Q: What does r²SCAN+rVV10 give for a free-standing (111) slab of polar orthorhombic (Pca21) HfO2 with 8 cation layers (clean slab with relaxed in-plane lattice vectors, areas from the initial (as-cut) cell, polar axis along [001]) (remark: this method missed its lab check)?
A: The expansion (+) or contraction (−) of the 1–2 cation layer spacing relative to bulk (numbering starts at the face the polarization points toward) is 0.8 %, the expansion (+) or contraction (−) of the 2–3 cation layer spacing relative to bulk (numbering starts at the face the polarization points toward) is 1.2 %, the expansion (+) or contraction (−) of the 3–4 cation layer spacing relative to bulk (numbering starts at the face the polarization points toward) is 1.3 %, the expansion (+) or contraction (−) of the 4–5 cation layer spacing relative to bulk (numbering starts at the face the polarization points toward) is 1.3 %, the expansion (+) or contraction (−) of the 5–6 cation layer spacing relative to bulk (numbering starts at the face the polarization points toward) is 1.2 % and the expansion (+) or contraction (−) of the 6–7 cation layer spacing relative to bulk (numbering starts at the face the polarization points toward) is 1.3 %.

Task: estimate the r2SCAN result for an In atom (with a share of the trapped electrons; neighbours O at 2.21, 2.21, 2.26, 2.30 and 2.37 Å; nearest metal In at 3.22 Å; 1.79 Å from the defect) at an O vacancy (charge 0; the missing O was bonded to 3 In; nearest metals In at 1.7 Å, In at 1.8 Å, In at 2.8 Å, In at 3.3 Å and In at 3.7 Å) in amorphous ternary oxide containing indium and zinc in a mole ratio of 2 to 1 (remark: not checked against measurements; a learned potential made the glass; with the core hole its sign may differ).
Answer: initial-state In 1s core-level binding energy shift relative to the In average in the defect-free film 0.72 eV and defect-induced initial-state shift in the In 1s binding energy of the same atom 0.33 eV

Task: estimate the HSE06-D3(BJ)//r²SCAN+rVV10 result for the reaction Ti* + 4 F* + Hhfac(g) → Ti vacancy + TiF3(hfac)(g) + HF(g) at a top Ti atom (originally bonded to 4 O and 2 F) on fluorinated anatase TiO2(101) surface bearing 10.3 F per nm² (1.16 nm^2 surface supercell) (remark: r2SCAN+rVV10 missed its lab check on which materials etch).
Answer: overall reaction energy per removed atom 3.80 eV

Q: What does r²SCAN-D4//ωB97X-D3(BJ) give for the gas-phase dissociative ionization e⁻ + Bi(NMe2)3 → Bi(NMe2)2 + NMe2⁺ + 2 e⁻ (remark: not checked against measurements; a ground state's spin is unsure; the ion is taken intact, though it has a lower isomer)?
A: The thermochemical threshold at 0 K is 10.33 eV.